When InGaAlP3 in P3m1 (-1% biaxial strain in the (0001) plane) is calculated with r²SCAN, the E_strained − E_unstrained is 2.470 meV atom⁻¹ and the average in-plane stress (tensile positive) is -1.816 GPa.
When orthorhombic In₂TeS in Ima2 (+2.4% biaxial strain in the (001) plane, other dimensions held) is calculated with GGA-PBEsol, the E_strained − E_unstrained is 5.879 meV atom⁻¹ and the average in-plane stress (tensile positive) is 1.374 GPa.
We ran GFN1-xTB (tight binding) on tetragonal InGa₂N₃ in I4̄m2 (+2% uniaxial strain along [001]) and found that its E_strained − E_unstrained is 1.410 meV atom⁻¹ and its σ (uniaxial, tension positive) is 1.610 GPa.
We ran PET-OMat-S (machine-learned potential) on quartz-type germanium oxide (-1.2% biaxial strain in the (0001) plane) and found that its E_strained − E_unstrained is 0.923 meV atom⁻¹ and its average in-plane stress (tensile positive) is -0.857 GPa.
When monoclinic YScIn₂N₄ in Cm (-2% biaxial strain in the (100) plane) is calculated with r²SCAN, the E_strained − E_unstrained is 13.97 meV atom⁻¹ and the average in-plane stress (tensile positive) is -8.644 GPa.
When a sheet of GeSe (+1% biaxial strain in its plane) is calculated with LDA, the E_strained − E_unstrained is 1.672 meV atom⁻¹ and the average in-plane stress σ2D (+ tensile, − compressive) is 0.485 N/m.
We ran Stillinger-Weber (force field) on trigonal Cd₄HgSe₅ in P3m1 (-1.2% biaxial strain in the (0001) plane) and found that its E_strained − E_unstrained is 2.744 meV atom⁻¹ and its average in-plane stress (tensile positive) is -1.339 GPa.
When orthorhombic La₃FeAl₂O₉ in Cmmm (+1.5% biaxial strain in the (001) plane) is calculated with MACE-MPA-0 (machine-learned potential), the E_strained − E_unstrained is 5.089 meV atom⁻¹ and the average in-plane stress (tensile positive) is 4.625 GPa.
We ran PET-MAD-S 1.6 (machine-learned potential) on monoclinic WMo₄As₄P in Cm (+2.4% biaxial strain in the (001) plane) and found that its E_strained − E_unstrained is 21.51 meV atom⁻¹ and its average in-plane stress (tensile positive) is 8.787 GPa.
We ran GGA-PBE on orthorhombic Cd₅Hg₂SeTe₆ in Imm2 (+2% biaxial strain in the (001) plane) and found that its E_strained − E_unstrained is 3.030 meV atom⁻¹ and its average in-plane stress (tensile positive) is 0.692 GPa.
We ran GGA-PBEsol on SiGe in P3m1 (-3% biaxial strain in the (11-20) plane) (remark: doubtful) and found that its E_strained − E_unstrained is 22.28 meV atom⁻¹.
When HfTiO4 in Pc (+1% uniaxial strain along [100]) is calculated with PBEsol0 (remark: doubtful: it includes the strain energy of another functional's geometry), the E_strained − E_unstrained is 3.823 meV atom⁻¹.
When CdI2-type tin(IV) selenide (-1.5% biaxial strain in the (0001) plane) is calculated with LDA, the E_strained − E_unstrained is 4.208 meV atom⁻¹ and the average in-plane stress (tensile positive) is -1.877 GPa.
We ran GFN1-xTB (tight binding) on monoclinic Ga₃AlO₆ in Cm (+2.4% uniaxial strain along [100]) and found that its E_strained − E_unstrained is 2.163 meV atom⁻¹ and its σ (uniaxial, tension positive) is 2.563 GPa.
We ran PET-OMAD-S (machine-learned potential) on monoclinic BaCaSi₄ in P2/m (+1% uniaxial strain along [010]) and found that its E_strained − E_unstrained is 0.433 meV atom⁻¹ and its σ (uniaxial, tension positive) is 0.585 GPa.
We ran GGA-PBEsol on monoclinic SnSiGe₂ in Pm (-1% uniaxial strain along [001]) and found that its E_strained − E_unstrained is 0.992 meV atom⁻¹ and its σ (uniaxial, tension positive) is -1.232 GPa.